DFT results

1. ScZr5Rh6 [Cmmm], (010) surface, 20.7 Å film: mBEEF density of states within about 0.2 eV of the Fermi level 0.759 states/eV per atom
2. Pt4Zn3Ga [I4/mmm]: HISS density of states within about 0.2 eV of the Fermi level 0.161 states/eV per atom
3. AgZn4(001) surface [Immm], 13.6 Å film: r²SCAN density of states within about 0.2 eV of the Fermi level 0.285 states/eV per atom
4. Ir2Co5 [C2/m], (001) surface, 11.2 Å film: r²SCAN (remark: doubtful: two programs disagree under PBEsol) density of states within about 0.2 eV of the Fermi level 0.777 states/eV per atom
5. MgAuZn2 [I-4m2], (100) surface, 8.1 Å film: HSEsol+SOC (remark: doubtful) density of states within about 0.2 eV of the Fermi level 0.244 states/eV per atom
6. ZrPtIn [F-43m], (110) surface, 11.2 Å film: SG4 density of states within about 0.2 eV of the Fermi level 1.155 states/eV per atom
7. MgZrSb [I4/mmm]: HSE12s+SOC density of states within about 0.2 eV of the Fermi level 0.459 states/eV per atom
8. WPt4(110) surface [I4/m], 4.4 Å film: r2SCAN+D3(BJ)-ATM+SOC density of states within about 0.2 eV of the Fermi level 1.020 states/eV per atom
9. Sr3PtGa3Ge2 [P-62m]: GGA-PBEsol (remark: doubtful) density of states within about 0.2 eV of the Fermi level 0.365 states/eV per atom
10. YPdAuAg [I-4m2]: r2SCAN+SOC density of states within about 0.2 eV of the Fermi level 0.482 states/eV per atom, mean Fermi velocity 4.849 10⁵ m/s
11. SrRh2Sn2 [I4/mmm], (100) surface, 4.4 Å film: rev-vdW-DF2 (remark: doubtful) density of states within about 0.2 eV of the Fermi level 0.760 states/eV per atom
12. RuPdAs [F-43m], (110) surface, 6.1 Å film: GGA-PBEsol density of states within about 0.2 eV of the Fermi level 0.930 states/eV per atom
13. Ni2Zn2Ge, slab model of the (10-10) surface, about 14 Å thick (on the ordered crystal's own axes): GGA-PBEsol density of states within about 0.2 eV of the Fermi level 0.456 states/eV per atom
14. LiTl2TiCl6(10-10) surface [R-3], 6.0 Å film: LDA density of states within about 0.2 eV of the Fermi level 0.581 states/eV per atom, spin polarisation near the Fermi level 100 %, largest spin moment on one atom 0.810 μB
15. Sc3ZrPd2 [P4/mmm]: r²SCAN density of states within about 0.2 eV of the Fermi level 0.873 states/eV per atom
16. Mn3Co [I4/mmm], (100) surface, 3.5 Å film: HSE12 density of states within about 0.2 eV of the Fermi level 0.247 states/eV per atom, spin polarisation near the Fermi level 2.68 %, largest spin moment on one atom 4.171 μB
17. SrAu2P [I-4m2]: r²SCAN density of states within about 0.2 eV of the Fermi level 0.463 states/eV per atom, mean Fermi velocity 4.103 10⁵ m/s, shear modulus (Hill average) 20.74 GPa, Young's modulus (Hill average) 57.25 GPa, elastic constant C11 165.3 GPa, elastic constant C12 34.43 GPa
18. Ba4Mg3Ag(110) surface [P4/mmm], 5.9 Å film: HISS density of states within about 0.2 eV of the Fermi level 0.856 states/eV per atom
19. Ir2CoZn, slab model of the (110) surface, about 8 Å thick, with Ni for the outermost Co: r²SCAN density of states within about 0.2 eV of the Fermi level 0.795 states/eV per atom, spin polarisation near the Fermi level -17.73 %, largest spin moment on one atom 1.920 μB
20. ScPtIn2(100) surface [I4/mmm], 4.5 Å film: GGA-PBEsol (remark: doubtful) density of states within about 0.2 eV of the Fermi level 0.742 states/eV per atom
21. monteponite (CdO), (001) facet, 21.2 Å film: GGA-PBEsol density of states within about 0.2 eV of the Fermi level 0.235 states/eV per atom
22. BaPdZnAl(11-20) surface [R3m], 6.5 Å film: GGA-PBEsol density of states within about 0.2 eV of the Fermi level 0.476 states/eV per atom
23. PdNi2Zn3(110) surface [P4/mmm], 5.9 Å film: GGA-PBEsol (remark: doubtful) density of states within about 0.2 eV of the Fermi level 0.419 states/eV per atom
24. AgPSe(100) surface [Pnma], 12.3 Å film: MS-PBEl density of states within about 0.2 eV of the Fermi level 0.138 states/eV per atom
25. TaWMo2, slab model of the (010) surface, about 9 Å thick (on the ordered crystal's own axes): HSE density of states within about 0.2 eV of the Fermi level 0.564 states/eV per atom
26. VTe5 [Cmcm], two-dimensional structure, 1 layer: r2SCAN+D3(BJ) density of states within about 0.2 eV of the Fermi level 0.160 states/eV per atom, largest spin moment on one atom 1.606 μB
27. PuRh3 [Pm-3m], (111) surface, 9.1 Å film: HSE03 density of states within about 0.2 eV of the Fermi level 1.098 states/eV per atom
28. V2W(10-10) surface [P-3m1], 7.3 Å film: HSE density of states within about 0.2 eV of the Fermi level 0.770 states/eV per atom
29. BaYb2NiO5 [Immm]: LDA density of states within about 0.2 eV of the Fermi level 2.210 states/eV per atom, spin polarisation near the Fermi level -85.92 %, largest spin moment on one atom 0.832 μB
30. BaZrPd2Sb2 [P-3m1]: HSE density of states within about 0.2 eV of the Fermi level 0.299 states/eV per atom
31. DyCuOSe [P4/nmm]: GGA-PBEsol (remark: not the ground state) density of states within about 0.2 eV of the Fermi level 2.082 states/eV per atom, spin polarisation near the Fermi level -98.12 %, largest spin moment on one atom 4.762 μB
32. Nb2Cu(100) surface [P4/nmm], 8.1 Å film: GGA-PBEsol density of states within about 0.2 eV of the Fermi level 0.852 states/eV per atom